H-terminated Ge(110) (apart from the reaction site), band of the Ge-Si stretch of SiH3 bonded to Ge (one mode per cell) at the reacting site after the step SiH4(g) → SiH3* + H* (at two bonded surface atoms (bare Ge and bare Ge)), 1.4 nm² cell by rev-vdW-DF2 (remark: the product may have lower forms) -> average bond length for the stretching mode 2.408 Å
gas-phase adduct of NbBr₅ with N₂H₄ preceding protonolysis to Nb(NH₂NH)Br₄ and HBr, singlet by ωB97M-V//ωB97X-D3(BJ) (remark: not checked against measurements) -> enthalpy relative to the separated reactants at 298 K -116.3 kJ/mol
bare Cu(110), inhibitor layer of aniline (bound by aniline → C6H6N* + ½ H2), 1.08 nm² cell by rev-vdW-DF2//r2SCAN+rVV10 (remark: r2SCAN+rVV10 missed its lab check on layers' densities and losses) -> areal density at saturation (limit: no sites left, or further molecules bound more than 0.9 eV less strongly than the first) 3.7 molecules per nm²
a-InGaZnO₄ model prepared by cooling at 270 K/ps, In atom (bonded to 5 O; to 4 O without the defect; 2.50 Å from the defect) at an O vacancy holding two H (charge +2; as one H on metal and a hydroxyl; the missing O was bonded to 2 In and 2 Ga; nearest metals Ga at 1.8 Å, In at 2.0 Å, Ga at 2.4 Å, In at 2.6 Å and In at 3.7 Å) by r²SCAN (remark: not checked against measurements; a learned potential made the glass; without the cell's charged background, about 0.2 eV higher per unit of positive charge; with the core hole its sign may differ) -> initial-state chemical shift of the In 1s binding energy from its mean in the defect-free film 0.55 eV, In 1s BE shift (initial state only, same atom, defective minus pristine) 0.49 eV
cubic Al₃Sc in Pm-3m, free-standing 0.61 nm diameter [111] nanowire, 12 atoms per repeat, as Al9Sc3 by r²SCAN (remark: magnetic here, unlike the bulk, perhaps spuriously) -> average bond length change upon relaxation from the ideal cut -1.3 %, largest center-to-center distance between atoms across the nanowire 4.5 Å
an isolated pair of neutral Ne and Al atoms, lowest electronic state found by scalar-relativistic r2SCAN -> HOMO energy at 1.5 Å -2.96 eV, HOMO energy at 1.6 Å -2.99 eV, HOMO energy at 1.8 Å -3.05 eV, HOMO energy at 2 Å -3.10 eV, HOMO energy at 2.2 Å -3.16 eV, HOMO energy at 2.4 Å -3.20 eV
gas-phase reaction Al(CH3CH(CH2)CH3)2(acac) → Al(CH3C(O)CHC(CH2)O)(CH3CH(CH2)CH3) + CH3CH(CH3)CH3, acac: acetylacetonate by r2SCAN-D4//PBE0-D3(BJ) (remark: the same calculation in ωB97M-V missed its lab check on main-group barriers) -> single-step activation enthalpy at 298 K 204.4 kJ/mol
dehydrated amorphous SiO₂ surface exposing strained silicon atoms and bearing 1.4 free OH groups per square nanometer, C atom (in C2F3O2; bonded to 3 F and C) of reacted CF3COOH (split into C2F3O2 (on Si) and H (on O)), coverage 0.69 per nm² by HSE06 ΔSCF on r2SCAN+rVV10 geometries (remark: not checked against measurements; one small patch, and a learned potential made the glass; the surface is metastable, as it has a lower form; other products may be lower) -> BE(C 1s) − BE(C 1s, C bonded to 3 F and C in CF₃COOH gas) -0.50 eV
Nb2CP in P63/mmc, r2SCAN structure by LAK + Boltzmann transport with a constant mean free path (remark: not checked against measurements) -> orbital contribution to the transverse MR ratio (3-axis avg., B·λ = 100 T·nm) 1.2 %, orbital contribution to the transverse MR ratio (3-axis avg., B·λ = 1000 T·nm) 31 %, longitudinal Lorentz-force magnetoresistance Δρ/ρ0 (three-axis mean, B × mean free path = 100 T nm) 0.41 %, longitudinal Lorentz-force magnetoresistance Δρ/ρ0 (three-axis mean, B × mean free path = 1000 T nm) 12 %
the aqueous cleavage of the Hf-O bond of Hf(OH)3-OHf(OH)3 (a cluster model of HfO2) by HF2⁻, no further explicit waters, etchant at 1 mol/L, a path on which the metal first binds the new group by PBE0-D3(BJ)/SMD//B3LYP-D4 (remark: this method missed its lab check; a structure keeps a stray imaginary mode; includes the metal's uptake of water; the metal may hold too few waters; with so few waters the separated reactants lie too high, so the etchant seems too reactive; forms with a further bridge, which can be much lower, were left out) -> relative Gibbs energy of IM3 (bond unbroken, new non-aqua ligand on the metal center, separated reactants = 0, 25 °C) -96.2 kJ/mol
Y-substituted wurtzite AlN (33.3% cation-site substitution), (0001) film at -3% biaxial strain, one quasi-random Al32Y16N48 cell, single domain by LDA (remark: not checked against measurements) -> elastic stiffness C11 252 GPa, elastic stiffness C12 139 GPa, elastic stiffness C13 139 GPa, elastic stiffness C33 275 GPa, elastic stiffness C44 47 GPa
(0001) surface of β-Si₃N₄ with OH and NH coverages of 6.0 and 6.0 nm⁻², ordered monolayer of the silanetriol C2H8O3Si (O-H* + R-Si(OH)3 → O-Si(OH)2R* + H2O, R = ethyl), 4 molecules per nm², 2 per cell by BEEF-vdW on rev-vdW-DF2 geometries (remark: this kind of calculation missed its lab check; such changes were mostly too negative; the silanes aren't cross-linked) -> coating-induced vacuum level shift without band bending -1.64 eV
baddeleyite (O₂Zr), substitutional C on the O site, charge +2, spin 1, on the O site with 3 Zr at a mean 2.09 Å, about C1 symmetry, nucleus: Zr with 6 O at 2.03 to 2.32 Å and 1 C at 2.44 Å, 2.44 Å from the atom with the most spin by HSE06 (remark: this charge is never the stable one; the ground state is unsure; the isotropic part is numerically unsure by about 3 MHz; the isotropic part lacks core polarization) -> isotropic component of the ⁹¹Zr hyperfine tensor -26.5 MHz
dissociation of adsorbed CH₃NH₂ into adsorbed CH₂NH₂ and H on W(110) by optB88-vdW//rev-vdW-DF2 (remark: the same calculation in rev-vdW-DF2 missed its lab check) -> ETS − EIS, with the adsorbed reactant as initial state 0.79 eV, TS energy vs. gas-phase reactant -0.61 eV
ZrSi2 in Cmcm, (011) surface, outer planes as cut: Zr/Si2/Zr/Si at depths of 0.0/0.5/1.0/1.2 Å, axes: 3.7 × 14.8 × 3.7 Å by optB88-vdW//rev-vdW-DF2 (remark: not checked against measurements) -> γ_surf (at mid-range chemical potentials) 1.82 J/m^2
H/Si₀.₅Ge₀.₅(100)-(2×1) at a coverage of one H on each dimer atom, etch step (*Ge)2(*GeH)Si(OH) + H2O(g) → (*Ge)(*GeH)Si(OH)2 + *GeH (H2O breaking the Si-Ge back bond), at the Si that starts bonded to O at 1.66, Ge at 2.39, Ge at 2.39 and Ge at 2.46 Å, whose 2.39 Å bond breaks, 1.22 nm² cell by transition-state theory on rev-vdW-DF2//r2SCAN+rVV10 (remark: r2SCAN+rVV10 missed its lab check on barriers; one random arrangement of the alloy) -> log10 of the reaction rate per free site in s⁻¹ from the gas phase at 1 Torr and 25 °C -12.7, log10 of the reaction rate per free site in s⁻¹ from the gas phase at 1 Torr and 250 °C -6.3, log10 of the reaction rate per free site in s⁻¹ from the gas phase at 1 Torr and 600 °C -2.8, log10 of the forward rate constant (s⁻¹) at 25 °C, starting from the adsorbed reactant -10.3, log10 of the forward rate constant (s⁻¹) at 250 °C, starting from the adsorbed reactant -0.9, log10 of the forward rate constant (s⁻¹) at 600 °C, starting from the adsorbed reactant 4.1